Simulation summary

crystal	symmetry	system	method	remark	electron affinity [eV]
Hf1 O6 V2(010)	C2/m	Hf1 O6 V2-terminated, with Hf1 O6 V2 beneath, from the bulk band edges	HSE06	-	3.7
F6 Mn4 O1(100)	P4₂/nmc	Mn₂OF₂-terminated, with 2 F beneath, from the bulk band edges	HSE06	-	1.8
calcium metaborate (CaB₂O₄)	Pbcn	(101) surface plane, terminated by half a plane of O, with BO, O, BO, 2 Ca, BO, O, BO and 2 O beneath, from the bulk band edges	HSE06	-	1.1
Ca4 F10 Mn1(101̄1)	R3̄m	F-terminated, with F, Ca, F, Ca, F, F and Mn beneath, from the bulk band edges	HSE06	-	1.8
CuHg2AlTe4	Pmn21	(010) surface, ending in Hg2Te2 over CuAlTe2, from the bulk band edges	r2SCAN+rVV10	-	4.4
potassium erbium double sulfate (KEr(SO₄)₂)	P2₁/c	(021) surface plane, terminated by K (out of KS), with O, O, K, O, S (out of KS) and S beneath, from the bulk band edges	HSE06	4f levels left out	0.1
anti-bixbyite zinc nitride(110)	-	Zn-terminated, with Zn₂N beneath, from the bulk band edges	r²SCAN	-	4.2
Mg1 O32 Si16(110)	P2/m	terminated by Si (out of Si₂O₃), with SiO₃ (out of Si₂O₃) and O beneath, from the bulk band edges	r²SCAN	-	2.2
Ag1 Cu2 P1 S4(010)	Pmn2₁	terminated by 2 S, with 2 Cu beneath, from the bulk band edges	HSE06	-	3.5
β-bismuth trifluoride(001)	-	terminated by F (out of 3 F), with 2 F (out of 3 F) and Bi beneath, from the bulk band edges	HSE06	-	2.7
C₁₀H₈CoN₆O₄S₂(111)	P1̄	terminated by H (out of CHN), with H and C beneath, from the bulk band edges	r2SCAN+rVV10	-	4.3
LiPdGaF6	P-31c	(10-10) surface, ending in LiF2 (out of LiGaF4) over GaF2 (out of LiGaF4) and Pd2F4, from the bulk band edges	HSE06	-	4.8
CaPd3Ti4O12	Im-3	(310) surface, ending in 2 Pd (out of Pd2Ti2) over 3 O, from the bulk band edges	HSE06	-	4.1
Cs2 F6 Mn1 Na1(111̄)	C2/m	Cs-terminated, with F beneath, from the bulk band edges	r2SCAN+U	-	3.0
rhombohedral K₂LiAlF₆(112̄0)	R3̄m	terminated by 2 F, with K₂LiAlF₂ beneath, from the bulk band edges	HSE06	-	0.1
vanadyl arsenate (VO(AsO₄))	Pnma	(100) surface plane, O-terminated, with O₂As beneath, from the bulk band edges	r²SCAN	-	6.9
silver plumbite (Ag₂PbO₂)	C2/c	(111̄) surface plane, terminated by half a plane of Ag, with PbO beneath, from the bulk band edges	r²SCAN	-	3.2
boron disulfide (BS₂)	P2₁/c	(100) surface plane, S-terminated, with 2 S beneath, from the bulk band edges	r2SCAN+rVV10	-	3.4
Mg1 O5 Te2(010)	Pbcn	MgO₃-terminated, with 2 Te beneath, from the bulk band edges	r²SCAN	-	3.4
Nb1 O7 Y3(1̄12)	P1̄	O-terminated, with O and O beneath, from the bulk band edges	r²SCAN	-	3.2
pyrite-type zinc diselenide(110)	Pa3̄	Se-terminated, with Zn (out of Zn₂Se₂) and Se beneath, from the bulk band edges	HSE06	-	4.0
rubidium tetrachloromanganate(II) (Rb₂MnCl₄)	I4/mmm	(101) surface plane, terminated by half a plane of Cl, with Rb beneath, from the bulk band edges	r2SCAN+U+rVV10	-	1.3
BaAgTeF	P4/nmm	(100) surface, ending in BaAgTeF over BaAgTeF, from the bulk band edges	HSE06	-	1.6
O4 Ta1 V1(111)	P2/c	O-terminated, with O and O beneath, from the bulk band edges	r2SCAN+U	-	4.2